Simulation summary

Crystal	System	Functional	Remark	Upper-bound log10 k(p→∞) at 200 °C, with k in s⁻¹	Upper-bound log10 k(p→∞) at 300 °C, with k in s⁻¹	Upper-bound log10 k(p→∞) at 400 °C, with k in s⁻¹
the gas-phase reaction AuMe(PEt3) → AuMe + PEt3	-	a collision-limit estimate on PBE0-D3(BJ)	not checked against measurements	-4.9	-0.9	1.9
gas-phase reaction AlH2Br → AlH2 + Br	-	a collision-limit estimate on r²SCAN-D4//PBE0-D3(BJ)	not checked against measurements	-30.7	-22.5	-16.8
the gas-phase reaction AgH → Ag + H	-	a collision-limit estimate on ωB97M-V//PBE0-D3(BJ)	not checked against measurements	-10.9	-6.4	-3.2
the gas-phase reaction Fe(C6H6)(dmbd) → Fe(dmbd) + C6H6	dmbd: 2,3-dimethylbutadiene	a collision-limit estimate on CCSD(T)//PBE0-D3(BJ)	not checked against measurements; a large T1 diagnostic; the program warned about an electronic state	-11.8	-6.1	-2.2
the gas-phase reaction MgF → Mg + F	-	a collision-limit estimate on r²SCAN-D4//PBE0-D3(BJ)	not checked against measurements	-36.0	-27.2	-21.0
gas-phase reaction CoCl(CO)4 → Co(CO)4 + Cl	-	a collision-limit estimate on PBE0-D3(BJ)	not checked against measurements; a ground state's spin is unsure	-8.9	-4.3	-1.1
the gas-phase reaction SiCl3(dmp) → SiCl3 + dmp	dmp: 3-dimethylaminopropyl	a collision-limit estimate on ωB97M(2)//PBE0-D3(BJ)	not checked against measurements	-22.6	-15.0	-9.6
gas-phase reaction GeCl3(O2CH) → GeCl3 + O2CH	-	a collision-limit estimate on r²SCAN-D4//PBE0-D3(BJ)	not checked against measurements	-16.1	-10.0	-5.6
the gas-phase reaction WF5(NMe2) → WF5 + NMe2	-	a collision-limit estimate on CCSD(T)//PBE0-D3(BJ)	not checked against measurements	-14.4	-8.4	-4.1
gas-phase reaction BH3(py) → BH3 + pyridine	py: pyridine	a collision-limit estimate on ωB97M(2)//PBE0-D3(BJ)	not checked against measurements	2.1	4.8	6.7
gas-phase reaction Cd(OtBu)2 → Cd(OtBu) + OtBu	-	a collision-limit estimate on PBE0-D3(BJ)	not checked against measurements	-10.5	-5.2	-1.5
gas-phase reaction InCl2(NHtBu) → InCl2 + NHtBu	-	a collision-limit estimate on CCSD(T)//PBE0-D3(BJ)	not checked against measurements	-10.5	-5.2	-1.5
the gas-phase reaction IrCp(chd) → Ir(chd) + Cp	chd: 1,3-cyclohexadiene	a collision-limit estimate on r²SCAN-D4//PBE0-D3(BJ)	not checked against measurements	-33.6	-24.0	-17.3
gas-phase reaction Bi(vinyl)Cl2 → BiCl2 + vinyl	-	a collision-limit estimate on ωB97M-V//PBE0-D3(BJ)	not checked against measurements	-6.9	-2.5	0.7
gas-phase reaction SiCl(OiPr)3 → SiCl(OiPr)2 + OiPr	-	a collision-limit estimate on PBE0-D3(BJ)	not checked against measurements	-33.2	-23.7	-17.1
the gas-phase reaction SnH2F2 → SnHF2 + H	-	a collision-limit estimate on r²SCAN-D4//PBE0-D3(BJ)	not checked against measurements	-15.0	-9.4	-5.5
gas-phase reaction Sr(triaz)2 → Sr(triaz) + triaz	triaz: 1,3-diisopropyltriazenido	a collision-limit estimate on ωB97M(2)//PBE0-D3(BJ)	not checked against measurements	-23.7	-15.9	-10.5
gas-phase reaction InHF2 → InF2 + H	-	a collision-limit estimate on CCSD(T)//PBE0-D3(BJ)	not checked against measurements	-15.6	-10.0	-6.1
gas-phase reaction Ta(NtBu)(NH2)3 → Ta(NtBu)(NH2)2 + NH2	-	a collision-limit estimate on ωB97M(2)//PBE0-D3(BJ)	not checked against measurements	-28.5	-20.3	-14.5
gas-phase reaction BiMe2Ph → BiMe2 + Ph	-	a collision-limit estimate on ωB97M-V//PBE0-D3(BJ)	not checked against measurements	-9.1	-4.2	-0.8
gas-phase reaction [MnCl2]2 → 2 MnCl2	-	a collision-limit estimate on PBE0-D3(BJ)	not checked against measurements; a ground state's spin is unsure	2.6	5.3	7.2
gas-phase reaction SiCl(NMe2)3 → Si(NMe2)3 + Cl	-	a collision-limit estimate on PBE0-D3(BJ)	not checked against measurements	-36.3	-27.0	-20.4
gas-phase reaction AsMe2(iBu) → AsMe2 + iBu	-	a collision-limit estimate on CCSD(T)//PBE0-D3(BJ)	not checked against measurements	-9.5	-4.4	-0.8
the gas-phase reaction LaCp3(thf) → LaCp3 + THF	thf: tetrahydrofuran	a collision-limit estimate on PBE0-D3(BJ)	not checked against measurements	10.8	12.2	13.1
gas-phase reaction NbPhF4 → NbF4 + Ph	-	a collision-limit estimate on PBE0-D3(BJ)	not checked against measurements	-9.8	-4.6	-1.0
gas-phase reaction La(OH)3 → La(OH)2 + OH	-	a collision-limit estimate on CCSD(T)//PBE0-D3(BJ)	not checked against measurements	-38.0	-28.3	-21.6
gas-phase reaction PbBr → Pb + Br	-	a collision-limit estimate on ωB97M-V//PBE0-D3(BJ)	not checked against measurements; spin-orbit coupling is treated only roughly	-14.2	-9.3	-5.9
gas-phase reaction Zr(NMe2)2(OH)2 → Zr(NMe2)2(OH) + OH	-	a collision-limit estimate on ωB97M(2)//PBE0-D3(BJ)	not checked against measurements	-40.7	-30.6	-23.6
the gas-phase reaction As(vinyl)Cl2 → AsCl2 + vinyl	-	a collision-limit estimate on r²SCAN-D4//PBE0-D3(BJ)	not checked against measurements	-10.7	-5.5	-1.9
gas-phase reaction PMe2(SMe) → PMe2 + SMe	-	a collision-limit estimate on PBE0-D3(BJ)	not checked against measurements	-11.7	-6.4	-2.7
the gas-phase reaction Si(allyl)(NMe2)3 → Si(NMe2)3 + allyl	-	a collision-limit estimate on ωB97M-V//PBE0-D3(BJ)	not checked against measurements	-16.2	-9.9	-5.4
gas-phase reaction SiH3(Me-amd) → SiH3 + Me-amd	Me-amd: N,N'-dimethylacetamidinato	a collision-limit estimate on ωB97M-V//PBE0-D3(BJ)	not checked against measurements	-23.9	-16.5	-11.2